Ta3B4 (Immm, #71), Ca substituting for Ta (7-fold site), 1 in every 15 substituted by r2SCAN meta-GGA -> energy of substitution 2.76 eV
niobium metal (P63/mmc, #194), (10-10) slab, t_film = 9.4 Å by r²SCAN+rVV10 -> DOS near E_F (about ±0.2 eV) 1.169 states/eV per atom
TiIrAu (C2/m), Ag substituting for Ir, 1 in 12 by r²SCAN+rVV10 -> DOS near E_F (about ±0.4 eV) 0.511 states/eV per atom
CuPt2NiAl4 (Pmmm, #47) by HSE06 hybrid DFT -> DOS near E_F (about ±0.4 eV) 0.262 states/eV per atom, highest phonon frequency at q = 0 for the cell used in the calculation 361.8 1/cm, mixing energy relative to Pt3NiAl4 and Cu3NiAl4 in the P4/mmm structure -15.60 meV/atom
Cu5Ge (C2/m, #12) by SevenNet-0 (machine-learned potential) -> cell volume per atom 12.4 Å^3/atom
keatite (silicon dioxide), Cr substituting for Si (site 1 of 2), 1 in every 12 substituted by DFT-LDA -> total spin magnetic moment of the cell 2.001 μ_B, maximum local spin moment 1.699 μ_B
Ca4GeTe2S3 (C2, #5) by TPSS -> hole effective mass m_h* harmonically averaged over directions 0.616 m_0, mixing energy relative to Ca4GeS5 and Ca4GeTe5 in the I4 structure 64.56 meV/atom
Zn2HfO4 (Pbam, #55), (010) slab, t_film = 4.8 Å by DFT-LDA -> VBM depth below vacuum 6.23 eV
Mg3FeO4 (Pm-3m, #221) by LAK (remark: doubtful: it includes the strain energy of another functional's geometry) -> mixing energy relative to FeO and MgO in the Fm-3m structure 52.90 meV/atom
MgFe4Rh5 (P4/mmm) by DFT (PBEsol) -> bulk modulus B_0 193 GPa
CaPtAuAl2 (P4/nmm, #129), (100) slab, t_film = 8.6 Å by HISS+SOC -> work function Φ 3.94 eV
Ca4GaP (P4/mmm, #123), neutral interstitial P, vs. pure elements, 24 atoms/cell by DFT (PBEsol) -> E_f -1.75 eV
WPt2Cu (P4/mmm), (110) surface, 3.9 Å film by EAM (force field) -> surface energy per unit area 2.32 J/m^2
Zn5In2S8 (I-4m2, #119) by DFT (PBEsol) -> computed largest energy gap near the Fermi level 1.498 eV, computed HOMO-LUMO gap 1.498 eV; vs measured: Zn5In2S8 (hexagonal): band gap = 2.84 eV
In2CuAu3Sn3 (P3m1, #156), (11-20) slab, t_film = 6.9 Å by DFT (PBEsol) -> DOS near E_F (about ±0.2 eV) 0.535 states/eV per atom
fcc palladium by HISS -> DOS near E_F (about ±0.4 eV) 1.336 states/eV per atom